Computed values

When AgYCl6 (space group C2, #5) is calculated with r2SCAN+rVV10, the ΔEf is -1.49 eV/atom.

When Li2Ni5Si3 (space group R-3m) is calculated with DFT (r2SCAN), the ΔEf is -0.48 eV/atom.

When RhPd3Pt2Si3 (space group Amm2, #38) is calculated with DFT-PBE, the ΔEf is -0.71 eV/atom.

When Na3Sc2(BO3)3 (space group R-3c, #167) is calculated with DFT (r2SCAN), the ΔEf is -2.85 eV/atom.

When RbLi2FeF6 (space group R-3, #148) is calculated with r2SCAN+U, the ΔEf is -2.96 eV/atom.

We ran hybrid DFT (HSE06) on Na2AuAs (space group Cmcm, #63) and found that its ΔEf is -0.53 eV/atom.

When Cs3NiO2(O2)2 (space group P-1, #2) is calculated with r2SCAN+U, the ΔEf is -1.11 eV/atom.

When HgBeCrF4 (space group P4/n) is calculated with r2SCAN+rVV10, the ΔEf is -2.62 eV/atom.

We ran DFT (r2SCAN) on NpNi2Ge2 (space group I4/mmm, #139) and found that its ΔEf is -0.58 eV/atom.

When Cs2NaGaF6 (space group I-4) is calculated with DFT (r2SCAN), the ΔEf is -2.94 eV/atom.

Experimentally, Cr3Si (Pm-3n) has a formation enthalpy of -33 kcal/mol (298 K). We ran DFT-PBE on A15 Cr3Si and found that its ΔEf is -0.34 eV/atom.

Measurements on Rb2O (Fm-3m) find a formation enthalpy of -330 kJ/mol (antifluorite, 298 K). We ran r2SCAN+U+rVV10 on antifluorite Rb2O and found that its ΔEf is -1.14 eV/atom.

We ran r2SCAN+U on Li2FeSiO4 (space group P-42c) and found that its ΔEf is -2.39 eV/atom.

When ScC6 (space group R-3m, #166) is calculated with DFT (r2SCAN), the ΔEf is 0.00 eV/atom.

When BaLuTa2N5 (space group P4/mmm, #123) is calculated with DFT (r2SCAN), the ΔEf is -1.46 eV/atom.

When Rb3As7 (space group Cm, #8) is calculated with r2SCAN+rVV10, the ΔEf is -0.40 eV/atom.

When TiFeSb (space group P4/nmm, #129) (no spin) is calculated with r2SCAN+rVV10, the ΔEf is -0.22 eV/atom.

When NbFeB (space group P-62m) is calculated with DFT (r2SCAN), the ΔEf is -0.51 eV/atom.

In experiments on VS (phase not stated), the formation enthalpy is -188 kJ/mol, or -0.974 eV/atom (298 K). When VS (space group I41md, #109) is calculated with DFT-PBE, the ΔEf is -0.89 eV/atom.

We ran DFT-PBEsol on Cs2ThF6 (space group C2/m, #12) and found that its ΔEf is -3.56 eV/atom.

We ran DFT-PBE on GeTa2O6 (space group Cc) and found that its ΔEf is -2.48 eV/atom.

We ran DFT-PBE on K2Au3Tl (space group R-3m, #166) and found that its ΔEf is -0.23 eV/atom.

When KHg2InO4 (space group P-1, #2) is calculated with DFT (r2SCAN), the ΔEf is -1.09 eV/atom.

When MgInAlTe4 (space group I-4, #82) is calculated with HSEsol, the ΔEf is -0.64 eV/atom.